First-principles data

a-Ga-Zn-O (cation ratio Ga:Zn = 5:1), Ga atom (bonded to 4 O at 1.81 to 1.96 Å), pristine structure from quench run 5
functional: r2SCAN meta-GGA
remark: such values missed their lab check; a learned potential made the glass
C_Q (e²qQ/h) of ⁷¹Ga: -19.0 MHz
asymmetry ηQ of the quadrupole coupling tensor: 0.81

zinc blende ZnS (space group F-43m), P interstitial (P_i), each chemical potential set to the energy per atom of the pure element
functional: rev-vdW-DF2 with HSE06 band edges
remark: a lower state may be missing; not checked against measurements
formation energy ΔEf with the Fermi level at the center of the bandgap: 3.73 eV
ground-state defect charge for EF − EV = Eg/2: 0.00 e

zinc-blende GaAs (space group F-43m), Si on Ga's site next to a vacancy of Ga, charge -2, Cs symmetry, local vibrational mode: the highest of 3
functional: r2SCAN meta-GGA
harmonic frequency ω: 386 1/cm
harmonic wavenumber for a supercell of 64 lattice sites with single-k-point sampling: 396 1/cm
harmonic vibrational frequency with silicon-30 substituted for the defect's silicon-28 atom: 375 1/cm

ScAl (space group Pm-3m), isolated 0.51 nm thick (100) slab, 3 atomic planes, top and bottom surfaces terminated by aluminum
functional: r2SCAN meta-GGA
remark: not checked against measurements
energy ΔE above the bulk crystal at T = 0 K with Al metal as the reservoir for atoms in excess of stoichiometry: 0.632 eV/atom
nominal-area surface energy γ (0 K, excess atoms at the chemical potential of bulk Al metal): 1.33 J m-2